Simulation summary

We ran the Bethe-Salpeter equation (on r2SCAN's bands) on TlF-I and found that its binding energy of the lowest singlet exciton by the Bethe-Salpeter equation is 0.334 eV, its height of the first bright exciton above the lowest singlet is 0.000 meV, its total oscillator strength of the first bright exciton is 5.50 per nm³ and its best-polarised oscillator strength of the first bright exciton is 8.3 per nm³.

We ran r2SCAN on SrMg3Sb2H2 in P-3m1 and found that its volume is 22 Å³/atom.

We ran r2SCAN on Li2Rh6B3 in P-6m2 and found that its net moment is 0.0 μB/atom.

We ran r2SCAN with independent particles and HSE06's gap, where absorption reaches 1 per μm on TaO(PO4) in Pnma and found that its photon energy at which absorption reaches 1 per μm is 4.65 eV.

We ran r2SCAN on RbPb(CO3)F in P-6m2 and found that its net moment is 0.0 μB/atom.

When NaN3 in R-3m is calculated with r2SCAN, the static permittivity is 5. In the lab, it shows a static permittivity of 6.4.

We ran r2SCAN on TaRh2Ir in I4/mmm and found that its volume is 15 Å³/atom.

When ScHf3Ti2C in R3m is calculated with PBEsol, the logarithmic mean energy of the phonons that couple is 15.6 meV, the London penetration depth without defects is 82 nm, the coherence length without defects is 574 nm and the product of λ and the phonons' mean square energy is 212 meV².